heavily Te-doped Si3Ge (P-4m2) with 2.08% substitution on the Si sublattice (7.5×10²⁰ cm⁻³), ordered alloy, periodic array of neutral dopants, site beside 2 Si and 2 Ge, at the undoped r2SCAN lattice, site symmetry mm2, no spin-orbit coupling by HSE06 on r2SCAN geometries (remark: not checked against measurements; another form is close in energy, and other methods may prefer it) => ΔE_VBM (doped minus undoped, host cores aligned) -0.090 eV, Bloch character retained by the valence band edge 97 %, Te-projected weight of the valence-band edge 2.7 %, doping-induced conduction band edge shift (aligned at the host cores) -0.132 eV, Bloch character retained by the conduction band edge 97 %, projection of the CBM state onto Te 4.1 %
InGaZnO4 (R3m) with Hf on 11.1% of the Zn sites (1.4×10²¹ cm⁻³), crystal with Ga and Zn in separate layers, periodic array of neutral dopants, at the undoped r2SCAN lattice, no spin-orbit coupling by TASK on r2SCAN geometries (remark: not checked against measurements) => ΔE_VBM (doped minus undoped, host cores aligned) -0.212 eV, Bloch character retained by the valence band edge 69 %, Hf-projected weight of the valence-band edge 0.3 %, doping-induced conduction band edge shift (aligned at the host cores) -0.146 eV, Bloch character retained by the conduction band edge 99 %, projection of the CBM state onto Hf 0.9 %
InGaZnO4 (space group R3m) with 6.25% W substitution on the In sublattice (7.7×10²⁰ cm⁻³), crystal with Ga and Zn in separate layers, periodic array of neutral dopants, at the undoped r2SCAN lattice, site symmetry 3m, no spin-orbit coupling by TASK on r2SCAN geometries (remark: not checked against measurements; dopant states pin the Fermi level, so the carrier count is an estimate) => ΔE_VBM (doped minus undoped, host cores aligned) -0.007 eV, Bloch character retained by the valence band edge 99 %, W-projected weight of the valence-band edge 0.0 %, valence band edge spin splitting (minority minus majority) 0.001 eV, doping-induced conduction band edge shift (aligned at the host cores) 0.004 eV, Bloch character retained by the conduction band edge 81 %
S-doped GaN (P63mc, 6.25% of N sites substituted, 2.7×10²¹ cm⁻³), periodically repeated neutral dopants, lattice constants fixed at the undoped r2SCAN values, no SOC by r²SCAN (remark: not checked against measurements; its carriers are neither clearly free nor bound) => ΔE_VBM (doped minus undoped, host cores aligned) -0.034 eV, Bloch character retained by the valence band edge 94 %, S-projected weight of the valence-band edge 8.3 %
2H-WS2 (space group P63/mmc) doped with 2.3×10²¹ cm⁻³ phosphorus occupying 6.25% of the sulfur sites, layered bulk, neutral dopants in a periodic supercell, undoped r2SCAN+rVV10 lattice parameters, without SOC by LAK on r2SCAN+rVV10 geometries (remark: not checked against measurements) => ΔE_VBM (doped minus undoped, host cores aligned) 0.289 eV, Bloch character retained by the valence band edge 88 %, P-projected weight of the valence-band edge 9.4 %, doping-induced conduction band edge shift (aligned at the host cores) 0.067 eV, Bloch character retained by the conduction band edge 94 %, projection of the CBM state onto P 0.7 %
diamond-cubic Si (Fd-3m) with 3.12% of its atoms replaced by Sn (1.5×10²¹ cm⁻³), periodically repeated neutral dopants, lattice constants fixed at the undoped r2SCAN values, no SOC by LAK on r2SCAN geometries (remark: not checked against measurements) => ΔE_VBM (doped minus undoped, host cores aligned) 0.078 eV, Bloch character retained by the valence band edge 95 %, Sn-projected weight of the valence-band edge 8.7 %, doping-induced conduction band edge shift (aligned at the host cores) 0.003 eV, Bloch character retained by the conduction band edge 98 %, projection of the CBM state onto Sn 4.8 %
2H-MoSe2 (P63/mmc) with Nb on 12.5% of the Mo sites (2.0×10²¹ cm⁻³), bulk layered crystal, periodic array of neutral dopants, at the undoped r2SCAN+rVV10 lattice, no spin-orbit coupling by LAK on r2SCAN+rVV10 geometries (remark: not checked against measurements) => ΔE_VBM (doped minus undoped, host cores aligned) 0.188 eV, Bloch character retained by the valence band edge 92 %, Nb-projected weight of the valence-band edge 9.5 %, valence band edge spin splitting (minority minus majority) 0.060 eV, doping-induced conduction band edge shift (aligned at the host cores) 0.095 eV, Bloch character retained by the conduction band edge 93 %
2H-MoSe2 (space group P63/mmc) doped with 2.0×10²¹ cm⁻³ tantalum occupying 12.5% of the molybdenum sites, layered bulk, neutral dopants in a periodic supercell, undoped r2SCAN+rVV10 lattice parameters, without SOC by HSE06 on r2SCAN+rVV10 geometries (remark: not checked against measurements) => ΔE_VBM (doped minus undoped, host cores aligned) 0.248 eV, Bloch character retained by the valence band edge 88 %, Ta-projected weight of the valence-band edge 8.6 %, valence band edge spin splitting (minority minus majority) 0.148 eV, doping-induced conduction band edge shift (aligned at the host cores) 0.100 eV, Bloch character retained by the conduction band edge 93 %